We ran r2SCAN ΔSCF on r2SCAN+rVV10 geometries on a surface Ta atom (bonded to 5 N, and to 2 C of the adsorbate; 0.6 Å below the adsorbate-free surface's top heavy atom) beside intact adsorbed aniline on clean (100) facet of the cubic polymorph of TaN (distorted structure) (at a coverage of 0.65/nm²) (remark: its lab check passed, but had no case like this; the thin slab distorts; the surface is metastable, as it has a lower form; the slab is probably too thin, so it may be 0.4 eV off; its calibration, in a metal, may not carry over) and found that its core-level Ta 4f7/2 binding energy (from the Fermi level, calibrated to one measured line) is 23.83 eV.